Task: estimate the DFT-LDA result for ordered MoTe$_{0.75}$S$_{1.25}$ in Cm, no. 8 (remark: doubtful: it includes the strain energy of another functional's geometry).
Answer: E$_{form}$ -0.78 eV/atom

Task: estimate the PET-MAD-S 1.6 (machine-learned potential) result for GaBAs$_{2}$ in Pmn2$_{1}$, no. 31.
Answer: E$_{form}$ -0.15 eV/atom

Task: estimate the GGA-PBE result for Sc2Ni2In in P4/mbm (remark: doubtful: it includes the strain energy of another functional's geometry).
Answer: E$_{form}$ -0.52 eV/atom

Task: estimate the GGA-PBE result for Na$_{4}$BrF$_{3}$ in Pm$\bar{3}$m, no. 221.
Answer: E$_{form}$ -2.25 eV/atom